Calculated properties

Calculations on RuCu2Cl6 (R-3) with r2SCAN+rVV10 yield a ΔEf of -0.77 eV atom⁻¹.

Calculations on TbNi2B2C (I4/mmm) with DFT-r2SCAN yield a ΔEf of -0.57 eV atom⁻¹.

With DFT-r2SCAN, we obtain for a random alloy of Bi12Ge0.333Sn0.667O20 (I23) a ΔEf of -1.34 eV atom⁻¹.

With DFT-r2SCAN, we obtain for a random alloy of La1.5Gd0.5O3 (Ia-3) a ΔEf of -3.68 eV atom⁻¹.

With DFT-r2SCAN, we obtain for Cs(UO2)2(C2O4)2(OH)·H2O (P21/m) a ΔEf of -1.94 eV atom⁻¹.

Calculations on VTi5C6 (C2/m) with DFT-r2SCAN yield a ΔEf of -0.91 eV atom⁻¹.

Calculations on TcNaCl5 (C2/c) with r2SCAN+rVV10 yield a ΔEf of -1.34 eV atom⁻¹.

With DFT-r2SCAN, we obtain for YbCu (Pnma) a ΔEf of -0.23 eV atom⁻¹.

Calculations on a random solid solution of Al0.5Fe0.5BO3 (R-3c) with r2SCAN+U yield a ΔEf of -2.61 eV atom⁻¹.

Calculations on gadolinium cuprate (Cmce) with DFT-r2SCAN yield a ΔEf of -2.88 eV atom⁻¹.

With r2SCAN+rVV10, we obtain for a random solid solution of Ru0.75Bi1.25Te3 (R-3m) a ΔEf of -0.12 eV atom⁻¹.

With r2SCAN+rVV10, we obtain for a random alloy of Hg0.486Zn0.514Se (F-43m) a ΔEf of -0.53 eV atom⁻¹.

Calculations on a random alloy of Zr5Ag0.714Al0.286Sb3 (P63/mcm) with DFT-r2SCAN yield a ΔEf of -0.74 eV atom⁻¹.

Calculations on La2CuO4 (Cmce) with DFT-r2SCAN yield a ΔEf of -2.85 eV atom⁻¹.

With DFT-r2SCAN, we obtain for a random alloy of Rh0.5Hf0.5Sn (P213) (remark: The cell didn't keep the structure that is given, since its atoms moved up to 1.2 Å from their sites and it was strained by 5%, so its values are those of a distorted form) a ΔEf of -0.34 eV atom⁻¹.

Calculations on MoB-type tungsten monoboride with DFT-r2SCAN yield a ΔEf of -0.38 eV atom⁻¹. Experimentally, it has a formation enthalpy of -63 kJ/mol (α, tetragonal Bg α-MoB-type, 298 K).